compound  symmetry  system  functional  remark  result
Au2BaHfSSe3  No. 1  using the BaAg2HfSe3S cell parameters  GGA-PBEsol  -  min. optical phonon freq. at Γ (imag. as negative) 28.74 1/cm
Al7As2P5  No. 160  -  HSE06  -  calculated band-gap energy 1.90 eV
ordered Hf0.5Ti1.5C  No. 6  -  GGA-PBEsol  -  min. optical phonon freq. at Γ (imag. as negative) 158.7 1/cm; λ 0.337; mean free path of electrons at room temperature 5.462 nm
Hf5Pt3  No. 115  +1% [001] uniaxial strain  PET-MAD-S 1.6 (machine-learned potential)  -  strain energy E_s 1.221 meV/atom; uniaxial stress (+ tensile, − compressive) 2.133 GPa
Pd2Si2Y  No. 139  -  r²SCAN  doubtful: it includes the strain energy of another functional's geometry  heat of formation -0.98 eV per atom
S4VZr  No. 10  -  HSE06+D3(BJ)  -  heat of formation -1.44 eV per atom
TiSi (titanium monosilicide)  No. 63  -  GGA-PBEsol  -  bulk modulus 155 GPa
Ge7Si4Sn  No. 156  -  HSE06  doubtful: the gap is so narrow that the bands may be inverted  m_h* (harmonic average over directions) 0.146 m_0
Ag2LaMg  No. 166  -  TPSS  -  DOS near E_F (about ±0.2 eV) 0.805 states/eV per atom; avg. Fermi velocity v_F 4.403 10⁵ m/s
LuO5SSbZn2  No. 1  -  HSE06  -  calculated E_g^dir 2.755 eV
CdNiSe4Sn  No. 82  -  r²SCAN  not the ground state; doubtful: the run may have ended in a false, metastable or unconverged electronic or spin state  min. optical phonon freq. at Γ (imag. as negative) -666.5 1/cm
Co2MnNi2  No. 12  -  MEAM (force field)  -  G_H 72.71 GPa; modulus of elasticity (Hill average) 192.6 GPa; highest zone-center phonon frequency of the computed cell 290.8 1/cm; polycrystalline Poisson's ratio ν (Hill average) 0.324; polycrystalline longitudinal elastic wave velocity v_l 5.703 km s⁻¹; polycrystalline transverse sound velocity 2.909 km s⁻¹